Task: estimate the PBEsol result for CsRbAuSb (P21/m).
Answer: formation energy -0.48 eV/atom

Task: estimate the HSE06 result for L10 PtZn.
Answer: formation energy -0.72 eV/atom

Q: What does r2SCAN give for orthorhombic HgPb₂Sn₂Te₅ (Imm2, no. 44)?
A: The formation energy is -0.30 eV/atom.

Task: estimate the r2SCAN result for rhombohedral AgAs₃Cu₂Sr₃ (R32, no. 155).
Answer: formation energy -0.91 eV/atom

Task: estimate the SevenNet-l3i5 (machine-learned potential) result for trigonal BeS₃Zn₂ (P3m1, no. 156).
Answer: formation energy -0.86 eV/atom

Q: What does MACE-MPA-0 (machine-learned potential) give for monoclinic GeLi₂Se₃ (Cc, no. 9)?
A: The formation energy is -0.80 eV/atom.

Experiment gives CaCd3 (phase not stated) a formation enthalpy of -126 kJ/mol, or -0.3265 eV/atom.
Q: What does r2SCAN give for cubic CaCd₃ (Pm3̄m, no. 221)?
A: The formation energy is -0.23 eV/atom.

Q: What does PBEsol give for orthorhombic B₂MnTi₂ (Cmmm, no. 65)?
A: The formation energy is -0.79 eV/atom.

Task: estimate the MACE-MPA-0 (machine-learned potential) result for orthorhombic PbSnTi₆ (Amm2, no. 38).
Answer: formation energy -0.19 eV/atom

Q: What does optB88-vdW give for cubic As₃Nb₄Rh₄Sb (P4̄3m, no. 215)?
A: The formation energy is -0.31 eV/atom.

Q: What does OFR2 give for monoclinic Ag₂In₂Se₃Te (C2, no. 5)?
A: The formation energy is -0.42 eV/atom.

Task: estimate the rVV10 result for WCr2O8 (P-3m1).
Answer: formation energy -2.02 eV/atom

Q: What does MS-B86bl give for tetragonal Ag₂NiSn (P4/mmm, no. 123)?
A: The formation energy is 0.04 eV/atom.

Task: estimate the PBEsol result for W4C3 (R3m).
Answer: formation energy 0.07 eV/atom

Task: estimate the PBEsol result for orthorhombic In₃Pd (Cmcm, no. 63).
Answer: formation energy -0.14 eV/atom

Task: estimate the rVV10 result for monoclinic Pt₂S₂Se₃Te₃Zr₂ (Cm, no. 8).
Answer: formation energy -0.72 eV/atom